First-principles data

* (0001) face of beta-Si3N4 carrying 6.0 NH2 and 6.0 NH groups per square nanometer, etch step (*N)2(*NH)ZrF + HF(g) + H2O(g) → (*N)2ZrF2···*NH2 + H2O(g) (HF adding across the Zr-N back bond (to *NH), with H2O as the proton's relay; Zr in place of the reacting Si atom; the site also has a dative bond to *NH), simulation box with 1.50 nm² in-plane area: HSE06-D3(BJ)//r2SCAN+rVV10 with a ωB97M-V cluster correction (remark: r2SCAN+rVV10 missed its lab check on barriers) transition-state energy (relative to the separated reactants) -0.72 eV, reverse barrier (from the adsorbed products) 1.32 eV
* glassy Hf2Si2O5N2, reaction Hf-N + H2 → Hf-H + H-N of one molecule with one Hf-N bond, attack at Hf with 3 O and 4 N nearest neighbors, breaking a typical 2.22 Å bond to N, which has 4 Hf neighbors and bond angles of 94°, 112° and 113° with that bond: r2SCAN+rVV10 (remark: barely checked against measurements; a learned potential made the glass; other bonds change too; probably about 0.2 eV too low, to judge by coupled cluster on molecules; the search is unsure in glasses with a metal; the attacked bond doesn't fully break; includes a lasting rearrangement of the glass) transition-state energy (relative to the free gas and the empty glass) 1.66 eV
* silanol-terminated SiO2(101) in the α-cristobalite structure, αOH = 4.9 OH/nm² (single silanols only), reaction O-Zr(C5H5)(NMe2)2* + O3 → O-Zr(C5H5)(NMe2)(NMeCH2-OOOH)* (oxidant's insertion; following O-H* + ZrCp(NMe2)3 → O-Zr(C5H5)(NMe2)2* + HNMe2; the grafted Zr is bonded to one O of the surface), slab model with a 1.63 nm² lateral cell: HSE06-D3(BJ)//r2SCAN+rVV10 (remark: not checked against measurements; a higher saddle may lie on the way; a lower path may exist; one determinant describes ozone poorly) transition-state energy (relative to the separated reactants) -0.22 eV, reverse barrier 2.47 eV
* glassy HfSiO4, reaction Si-O + CH3OH → Si-OCH3 + H-O of one molecule with one Si-O bond, local environment of one typical 1.63 Å bond: 4 O around the attacked Si, 1 Si and 1 Hf around the departing O, with a 137° bond angle at the latter: PBE0-D3(BJ) on r2SCAN+rVV10 geometries (remark: barely checked against measurements; a learned potential made the glass; other bonds change too; probably about 0.2 eV too low, to judge by coupled cluster on molecules; the search is unsure in glasses with a metal; the highest of 2 saddles; the attacked bond doesn't fully break; a higher saddle may lie on the way) transition-state energy (relative to the free gas and the empty glass) 2.02 eV
* glassy Y2O3, reaction Y-O + NH3 → Y-NH2 + H-O of one molecule with one Y-O bond, site: one bond selected for low TS energy, length: 2.12 Å, attacked Y neighbours: 5 O, leaving O neighbours: 4 Y, angles to the bond at O: 96°, 98°, 160°: r2SCAN on r2SCAN+rVV10 geometries (remark: barely checked against measurements; a learned potential made the glass; other bonds change too; probably about 0.2 eV too low, to judge by coupled cluster on molecules; the search is unsure in glasses with a metal; the attacked bond doesn't fully break) transition-state energy (relative to the free gas and the empty glass) 0.14 eV
* amorphous SiC:H with a hydrogen content of 42 at.% (simulation cell Si40C44H60), reaction Si-Si + CH3OH → Si-OCH3 + H-Si of one molecule with one Si-Si bond, for a typical Si–Si bond of 2.47 Å, with 3 C and 1 Si neighbors on the attacked atom and 3 C and 1 Si on the leaving atom, whose other bonds make angles of 101°, 110° and 119° with this bond: r2SCAN on r2SCAN+rVV10 geometries (remark: barely checked against measurements; the glass is a bond-switching model; probably about 0.2 eV too low, to judge by coupled cluster on molecules) transition-state energy (relative to the free gas and the empty glass) 3.20 eV, activation barrier (from the molecule's lowest state beside the bond) 0.79 eV
* monoclinic HfO2(-111) ALD starting surface with 2.3 terminal hydroxyls and 2.3 bridging hydroxyls (OH) per nm², reaction W(CO)6 → W(CO)5* + CO (neutral ligand's displacement), slab model with a 1.31 nm² lateral cell: HSE06-D3(BJ)//r2SCAN+rVV10 (remark: not checked against measurements; the barrier may be largely the molecule's release from another site) transition-state energy (relative to the separated reactants) 0.39 eV, reverse barrier (from the adsorbed products) 0.87 eV
* amorphous SiBCN (hydrogen content 8 at.%, cell composition Si28B24N54C8H10), reaction B-C + CH3OH → B-OCH3 + H-C of one molecule with one B-C bond, minimum over the sampled bonds of this type: r2SCAN on r2SCAN+rVV10 geometries (remark: barely checked against measurements; the glass is a bond-switching model; this glass's gap and easiest reactions may be those of defects; probably about 0.2 eV too low, to judge by coupled cluster on molecules; the molecule may have easier ways to react) transition-state energy (relative to the free gas and the empty glass) 1.27 eV
* glassy Na2Si2O5, reaction Si-O + HF → Si-F + H-O of one molecule with one Si-O bond, one bond chosen as representative, 1.61 Å long, coordination 4 O at the attacked Si and 2 Si at the leaving O, angle at that O 162°: rev-vdW-DF2 on r2SCAN+rVV10 geometries (remark: barely checked against measurements; a learned potential made the glass; other bonds change too; probably about 0.2 eV too low, to judge by coupled cluster on molecules; the search is unsure in glasses with a metal; leaves out any barrier to the bond's final parting; a higher saddle may lie on the way) transition-state energy (relative to the free gas and the empty glass) 0.95 eV
* glassy GeSe, reaction Ge-Ge + NH3 → Ge-NH2 + H-Ge of one molecule with one Ge-Ge bond, for a typical Ge–Ge bond of 2.47 Å, with 2 Se and 2 Ge neighbors on the attacked atom and 2 Se and 2 Ge on the leaving atom, whose other bonds make angles of 91°, 102° and 151° with this bond: r2SCAN on r2SCAN+rVV10 geometries (remark: barely checked against measurements; a learned potential made the glass; probably about 0.2 eV too low, to judge by coupled cluster on molecules) transition-state energy (relative to the free gas and the empty glass) 2.35 eV, activation barrier (from the molecule's lowest state beside the bond) 2.14 eV
* amorphous SiOCN (hydrogen content 11 at.%, cell composition Si40O40N18C10H14), reaction Si-O + HCl → Si-Cl + H-O of one molecule with one Si-O bond, averaged over 3 representative bonds: r2SCAN on r2SCAN+rVV10 geometries (remark: barely checked against measurements; the glass is a bond-switching model; probably about 0.2 eV too low, to judge by coupled cluster on molecules; many such bonds gave no path; at some sites the attacked bond doesn't fully break; at some sites a higher saddle may lie on the way) transition-state energy (relative to the free gas and the empty glass) 2.12 eV, activation barrier (from the molecule's lowest state beside the bond) 2.02 eV
* glassy InGaZnO4, reaction Zn-O + CH3OH → Zn-OCH3 + H-O of one molecule with one Zn-O bond, at one 1.97 Å bond between the attacked Zn (bonded to 4 O) and the leaving O (bonded to 2 Zn and 2 In, at 84°, 113° and 166° to the bond), selected for its low transition state: PBE0-D3(BJ) on r2SCAN+rVV10 geometries (remark: barely checked against measurements; a learned potential made the glass; other bonds change too; probably about 0.2 eV too low, to judge by coupled cluster on molecules; the search is unsure in glasses with a metal; the highest of 2 saddles; a higher saddle may lie on the way) transition-state energy (relative to the free gas and the empty glass) 0.95 eV
* silicon-rich amorphous SiN:H containing 13 at.% hydrogen (modeled as Si52N56H16), reaction Si-Si + HCl → Si-Cl + H-Si of one molecule with one Si-Si bond, at one 2.43 Å bond picked for a low transition state, with the attacked Si bonded to 1 H, 2 N and 1 Si, and the leaving Si to 3 N and 1 Si at angles of 91°, 98° and 145° to the bond: r2SCAN on r2SCAN+rVV10 geometries (remark: barely checked against measurements; the glass is a bond-switching model; probably about 0.2 eV too low, to judge by coupled cluster on molecules) transition-state energy (relative to the free gas and the empty glass) 1.12 eV, activation barrier (from the molecule's lowest state beside the bond) 1.24 eV
* amorphous Al3O3N, reaction Al-O + NH3 → Al-NH2 + H-O of one molecule with one Al-O bond, mean over 3 typical bonds: r2SCAN+rVV10 (remark: barely checked against measurements; a learned potential made the glass; probably about 0.2 eV too low, to judge by coupled cluster on molecules; the search is unsure in glasses with a metal; at some sites the attacked bond doesn't fully break; at some sites it includes a lasting rearrangement of the glass; at some sites a higher saddle may lie on the way) transition-state energy (relative to the free gas and the empty glass) 3.19 eV
* glassy ZrSiO4, reaction Zr-O + NH3 → Zr-NH2 + H-O of one molecule with one Zr-O bond, for one 1.98 Å Zr–O bond chosen for its low-energy transition state, attacked Zr coordinated by 6 O, leaving O by 2 Zr, Zr–O–Zr angle 103°: r2SCAN on r2SCAN+rVV10 geometries (remark: barely checked against measurements; a learned potential made the glass; other bonds change too; probably about 0.2 eV too low, to judge by coupled cluster on molecules; the search is unsure in glasses with a metal; the attacked bond doesn't fully break) transition-state energy (relative to the free gas and the empty glass) 0.34 eV, activation barrier (from the molecule's lowest state beside the bond) 1.29 eV
* glassy ZnSnO3, reaction Sn-O + NH3 → Sn-NH2 + H-O of one molecule with one Sn-O bond, one scissile bond (1.96 Å, chosen for a low TS), attacked Sn center bound to 5 O, leaving-group O to 1 Sn and 2 Zn at 110° and 112° to the scissile bond: r2SCAN+rVV10 (remark: barely checked against measurements; a learned potential made the glass; other bonds change too; probably about 0.2 eV too low, to judge by coupled cluster on molecules; the search is unsure in glasses with a metal; the attacked bond doesn't fully break; includes a lasting rearrangement of the glass; a higher saddle may lie on the way) transition-state energy (relative to the free gas and the empty glass) 1.01 eV
* glassy Nb2O5, reaction Nb-O + NH3 → Nb-NH2 + H-O of one molecule with one Nb-O bond, for cleavage of one 3.39 Å bond selected for a low transition-state energy, where the attacked Nb has 5 O neighbors and the departing O has 2 Nb neighbors, with angles of 113° and 134° to the bond at that O: r2SCAN+rVV10 (remark: barely checked against measurements; a learned potential made the glass; other bonds change too; probably about 0.2 eV too low, to judge by coupled cluster on molecules; the search is unsure in glasses with a metal; the attacked bond doesn't fully break; counted from a lower form of the glass) transition-state energy (relative to the free gas and the empty glass) -0.13 eV
* amorphous hydrogenated silicon carbonitride (a-SiCN:H) containing 21 at.% hydrogen (Si46N32C26H28 model), reaction Si-H + H2 → Si-H + H2 of one molecule with one Si-H bond, averaged over 3 representative bonds: PBE0-D3(BJ) on r2SCAN+rVV10 geometries (remark: barely checked against measurements; the glass is a bond-switching model; this glass's gap and easiest reactions may be those of defects; probably about 0.2 eV too low, to judge by coupled cluster on molecules) transition-state energy (relative to the free gas and the empty glass) 2.49 eV, activation barrier (from the molecule's lowest state beside the bond) 2.51 eV
* amorphous Si2N2O with 1.7 NH2, 3.4 OH and 3.4 NH per nm², etch step (*NH)2(*O)Si(OH) + HCl(g) → (*NH)2SiCl(OH) + *OH (HCl breaking the Si-O back bond), at the Si that starts bonded to O at 1.62, O at 1.66, N at 1.70 and N at 1.73 Å, whose 1.66 Å bond breaks, 1.18 nm² cell: rev-vdW-DF2//r2SCAN+rVV10 (remark: r2SCAN+rVV10 missed its lab check on barriers; a higher saddle may lie on the way; its edge-sharing tetrahedra may be unusually reactive; one patch of a glass that a learned potential made; one site of one small amorphous model; the saddle covers only a later part of the step; the surface is metastable, as it has a lower form) transition-state energy (relative to the separated reactants) 0.91 eV
* organosilicate glass (SiCOH) with one methyl group to each Si (modelled as Si22C22O33H66), reaction Si-CH3 + H2S → Si-SH + CH4 of one molecule with one Si-CH3 bond, at one 1.85 Å bond picked as typical, with the attacked Si bonded to 3 O and 1 C, and the leaving C to 3 H and 1 Si at angles of 110°, 111° and 112° to the bond: r2SCAN on r2SCAN+rVV10 geometries (remark: barely checked against measurements; the glass is a bond-switching model; probably about 0.2 eV too low, to judge by coupled cluster on molecules) transition-state energy (relative to the free gas and the empty glass) 2.54 eV, activation barrier (from the molecule's lowest state beside the bond) 2.68 eV
* amorphous GeS2, reaction Ge-S + HCl → Ge-Cl + H-S of one molecule with one Ge-S bond, mean over 3 typical bonds: r2SCAN on r2SCAN+rVV10 geometries (remark: barely checked against measurements; a learned potential made the glass; probably about 0.2 eV too low, to judge by coupled cluster on molecules; at some sites a higher saddle may lie on the way) transition-state energy (relative to the free gas and the empty glass) 1.22 eV, activation barrier (from the molecule's lowest state beside the bond) 1.12 eV
* amorphous As2Se3, reaction As-As + HCl → As-Cl + H-As of one molecule with one As-As bond, at one 2.55 Å bond picked for a low transition state, with the attacked As bonded to 2 Se and 1 As, and the leaving As to 1 Se and 2 As at angles of 85° and 101° to the bond: rev-vdW-DF2 on r2SCAN+rVV10 geometries (remark: barely checked against measurements; a learned potential made the glass; probably about 0.2 eV too low, to judge by coupled cluster on molecules; the highest of 2 saddles; a higher saddle may lie on the way) transition-state energy (relative to the free gas and the empty glass) 0.40 eV, activation barrier (from the molecule's lowest state beside the bond) 0.88 eV
* amorphous HfAl2O5, reaction Hf-O + H2 → Hf-H + H-O of one molecule with one Hf-O bond, at one 1.93 Å bond picked for a low transition state, with the attacked Hf bonded to 7 O, and the leaving O to 2 Hf at an angle of 150° to the bond: rev-vdW-DF2 on r2SCAN+rVV10 geometries (remark: barely checked against measurements; a learned potential made the glass; probably about 0.2 eV too low, to judge by coupled cluster on molecules; the search is unsure in glasses with a metal; the attacked bond doesn't fully break) transition-state energy (relative to the free gas and the empty glass) 1.48 eV, activation barrier (from the molecule's lowest state beside the bond) 0.86 eV
* amorphous La2Si2O7, reaction La-O + NH3 → La-NH2 + H-O of one molecule with one La-O bond, mean over 3 typical bonds: r2SCAN+rVV10 (remark: barely checked against measurements; a learned potential made the glass; probably about 0.2 eV too low, to judge by coupled cluster on molecules; the search is unsure in glasses with a metal; at some sites the attacked bond doesn't fully break; a higher saddle may lie on the way; at some sites it includes a lasting rearrangement of the glass; at some sites a higher saddle may lie on the way) transition-state energy (relative to the free gas and the empty glass) 1.56 eV
* Si36O75H6 model of amorphous SiO2 with a 1:6 OH-to-Si ratio, reaction Si-O + H2S → Si-SH + H-O of one molecule with one Si-O bond, averaged over 3 representative bonds: r2SCAN on r2SCAN+rVV10 geometries (remark: barely checked against measurements; the glass is a bond-switching model; probably about 0.2 eV too low, to judge by coupled cluster on molecules; at some sites the attacked bond doesn't fully break) transition-state energy (relative to the free gas and the empty glass) 2.57 eV, activation barrier (from the molecule's lowest state beside the bond) 2.38 eV
* amorphous SiOₓ with x = 1.75 (modelled as Si40O70), reaction Si-O + HBr → Si-Br + H-O of one molecule with one Si-O bond, at one 1.63 Å bond picked for a low transition state, with the attacked Si bonded to 3 O and 1 Si, and the leaving O to 2 Si at an angle of 129° to the bond: r2SCAN+rVV10 (remark: barely checked against measurements; the glass is a bond-switching model; probably about 0.2 eV too low, to judge by coupled cluster on molecules; the highest of 2 saddles) transition-state energy (relative to the free gas and the empty glass) 0.58 eV, activation barrier (from the molecule's lowest state beside the bond) 1.01 eV
* amorphous TiSi2O6, reaction Si-O + NH3 → Si-NH2 + H-O of one molecule with one Si-O bond, at one 1.61 Å bond picked as typical, with the attacked Si bonded to 4 O, and the leaving O to 2 Si at an angle of 134° to the bond: PBE0-D3(BJ) on r2SCAN+rVV10 geometries (remark: barely checked against measurements; a learned potential made the glass; other bonds change too; probably about 0.2 eV too low, to judge by coupled cluster on molecules; the search is unsure in glasses with a metal; the attacked bond doesn't fully break; counted from a lower form of the glass) transition-state energy (relative to the free gas and the empty glass) 1.85 eV
* B- and P-doped silica glass with B:P:Si = 3:2:14 (simulated as Si28B6P4O75), reaction P=O + HCl → P(Cl)-OH of one molecule with one P=O bond, a 1.45-Å double bond chosen so that both the transition state and the product are low in energy, with 4 O on the attacked P and 1 P on the double-bonded O: PBE0-D3(BJ) on r2SCAN+rVV10 geometries (remark: barely checked against measurements; the glass is a bond-switching model; probably about 0.2 eV too low, to judge by coupled cluster on molecules) transition-state energy (relative to the free gas and the empty glass) 0.61 eV, activation barrier (from the molecule's lowest state beside the bond) 1.14 eV
* Si0.5Ge0.5(100)-(2×1), with one Cl on each dimer atom, etch step Cl(g) → Cl (on its neighbour Si), with none of the surface's bonds parted (the first reaction of Cl• near the Ge-Si back bond of (*Si)2(*SiCl)GeCl), near the site: one Si atom starts bonded to Si at 2.35, Ge at 2.38, Ge at 2.40, Ge at 2.40 Å, 1.22 nm² cell: RPBE//r2SCAN+rVV10 (remark: r2SCAN+rVV10 missed its lab check on barriers; another bond may react more easily; its electronic state is in doubt; one random arrangement of the alloy; semilocal DFT tends to lower or remove radicals' barriers; the etchant has already bound at the start; the saddle may be that of another motion; without the halogen atom's spin-orbit coupling) transition-state energy (relative to the separated reactants) -1.00 eV
* Si(110), with one F on each top Si atom, etch step (*Si)SiF3 + Cl(g) → *Si• + SiClF3(g) (Cl• breaking the last Si-Si back bond; once the site has reacted with 2 F2), 1.25 nm² cell: HSE06-D3(BJ)//r2SCAN+rVV10 with a CCSD(T) cluster correction (remark: this method missed its lab check on barriers; a barrierless path may exist; semilocal DFT tends to lower or remove radicals' barriers; without the halogen atom's spin-orbit coupling) transition-state energy (relative to the separated reactants) 0.45 eV
* glassy Al2SiO5, reaction Al-O + H2 → Al-H + H-O of one molecule with one Al-O bond, at one 1.7 Å bond selected for low transition-state and product energies, attacked Al coordinated by 4 O, leaving O by 2 Al, Al–O–Al angle 126°: PBE0-D3(BJ) on r2SCAN+rVV10 geometries (remark: barely checked against measurements; a learned potential made the glass; other bonds change too; probably about 0.2 eV too low, to judge by coupled cluster on molecules; the search is unsure in glasses with a metal; the attacked bond doesn't fully break) transition-state energy (relative to the free gas and the empty glass) 0.70 eV, activation barrier (from the molecule's lowest state beside the bond) 0.76 eV
* amorphous SnO2, reaction Sn-O + H2 → Sn-H + H-O of one molecule with one Sn-O bond, lowest found in a search over such bonds: rev-vdW-DF2 on r2SCAN+rVV10 geometries (remark: barely checked against measurements; a learned potential made the glass; probably about 0.2 eV too low, to judge by coupled cluster on molecules; the search is unsure in glasses with a metal; reducing the cations instead may be far more favourable; the attacked bond doesn't fully break; the H passes by way of another atom) transition-state energy (relative to the free gas and the empty glass) 0.80 eV